Calculated properties

Compound; Case; Theory; Remark; Log10 of the desorption rate constant in s⁻¹ (200 °C); Log10 of the desorption rate constant in s⁻¹ (300 °C); Log10 of the desorption rate constant in s⁻¹ (400 °C)
surface-bound MoI₃ on silicon-terminated tetragonal MoSi₂(112); -; detailed balance with unit sticking on r2SCAN+rVV10//rev-vdW-DF2; the same calculation in rev-vdW-DF2 missed its lab check on binding energies; -39.0; -29.0; -22.0
SiH₄* on Si/Ti-terminated Ti₅Si₃(0001); -; detailed balance with unit sticking on r2SCAN+rVV10//rev-vdW-DF2; "the same calculation in rev-vdW-DF2 missed its lab check on binding energies; run without spin, with rev-vdW-DF2's change with spin added; the program warned about an electronic state"; -10.7; -6.0; -2.7
C₂H₂/Cu(111); -; detailed balance with unit sticking on optB88-vdW//rev-vdW-DF2; the same calculation in rev-vdW-DF2 missed its lab check on binding energies; 2.9; 5.3; 7.0
MoF₃/Mo(321); -; detailed balance with unit sticking on RPBE//rev-vdW-DF2; "the same calculation in rev-vdW-DF2 missed its lab check on binding energies; some starts fell apart, so it may be short-lived"; -21.1; -14.3; -9.6
SiF(CH₃)₃/Ru(0001); -; detailed balance with unit sticking on rev-vdW-DF2; this method missed its lab check on binding energies; 11.3; 11.9; 12.4
Pt(MeCp)(CH3)3 adsorbed on Pt(111); -; detailed balance with unit sticking on optB88-vdW//rev-vdW-DF2; the same calculation in rev-vdW-DF2 missed its lab check on binding energies; 3.1; 5.8; 7.6
cod adsorbed on Rh(211); cod: 1,5-cyclooctadiene; detailed balance with unit sticking on rev-vdW-DF2; this method missed its lab check on binding energies; -10.5; -5.5; -2.0
CH₂NH on the Al-terminated (001) surface of θ-phase CuAl₂; -; detailed balance with unit sticking on RPBE//rev-vdW-DF2; the same calculation in rev-vdW-DF2 missed its lab check on binding energies; -1.5; 1.9; 4.2
Al-terminated RuAl(100) slab carrying adsorbed Al(N(CH₃)₂)Cl₂; -; detailed balance with unit sticking on RPBE//rev-vdW-DF2; the same calculation in rev-vdW-DF2 missed its lab check on binding energies; 1.7; 4.7; 6.7
atomic Br surface species on the Al-terminated (110) face of Al₃Ta; -; detailed balance with unit sticking on rev-vdW-DF2; this method missed its lab check on binding energies; -22.1; -15.9; -11.5
atomic Cl surface species on the Si-terminated (101̄2) face of TaSi₂; -; detailed balance with unit sticking on RPBE//rev-vdW-DF2; the same calculation in rev-vdW-DF2 missed its lab check on binding energies; -18.2; -12.5; -8.5
C₂H₆/Ir(211); -; detailed balance with unit sticking on rev-vdW-DF2; this method missed its lab check on binding energies; 10.6; 11.3; 11.7
Al(N(CH₃)₂)3(ads) on Al₃Sc(111) terminated by a mixed Al/Sc layer; -; detailed balance with unit sticking on rev-vdW-DF2; this method missed its lab check on binding energies; -2.4; 1.2; 3.8
Ti(C₆H₆)₂ on Al-terminated gamma-TiAl(110); -; detailed balance with unit sticking on optB88-vdW//rev-vdW-DF2; the same calculation in rev-vdW-DF2 missed its lab check on binding energies; 8.5; 9.8; 10.8
PH₃* on Al/Ni-terminated NiAl(110); -; detailed balance with unit sticking on rev-vdW-DF2; this method missed its lab check on binding energies; 6.6; 8.1; 9.1
surface-bound MoF₆ on (001)-oriented, Mo/N-terminated beta-phase Mo₂N; -; detailed balance with unit sticking on r2SCAN+rVV10//rev-vdW-DF2; "the same calculation in rev-vdW-DF2 missed its lab check on binding energies; may include the slab's own magnetism"; -36.4; -27.2; -20.8